DFT results

r2SCAN+rVV10 gives a single Cu adatom on Ru(0001) with Ga in a quarter of its top layer (remark: this method missed its lab check on metal adatoms; the slab's magnetism may be an artefact; the added element's arrangement is assumed) an adsorption energy from the free atom (negative if bound) of -3.434 eV.

PBEsol predicts that a single Mo adatom on one pseudomorphic layer of Ag grown on W(110) (remark: the same calculation in r2SCAN+rVV10 missed its lab check on metal adatoms; the clean slab's structure differs between functionals; the added element's arrangement is assumed) has an adsorption energy from the free atom (negative if bound) of -2.632 eV.

r2SCAN+rVV10 gives a Mo self-adatom on Mo(110) with 25 at.% Pt in the outermost layer (remark: this method missed its lab check on metal adatoms; the added element's arrangement is assumed) an adsorption energy from the free atom (negative if bound) of -4.938 eV.

PBEsol gives a single Mo adatom on one pseudomorphic layer of Zn grown on Cu(100) (remark: the same calculation in r2SCAN+rVV10 missed its lab check on metal adatoms; the adatom is metastable, as it's lower once it enters or rearranges the surface; the adatom is partly embedded, or the surface buckles under it; the added element's arrangement is assumed) an adsorption energy from the free atom (negative if bound) of -3.105 eV.

RPBE predicts that a single molybdenum adatom on Co(0001) whose surface layer is a quarter Sb (remark: the same calculation in r2SCAN+rVV10 missed its lab check on metal adatoms; the adatom is metastable, as it's lower once it enters or rearranges the surface; the added element's arrangement is assumed) has an adsorption energy from the free atom (negative if bound) of -3.060 eV.

r2SCAN+rVV10 predicts that a single Ir adatom on Ta(110) (remark: this method missed its lab check on metal adatoms) has an adsorption energy from the free atom (negative if bound) of -8.450 eV.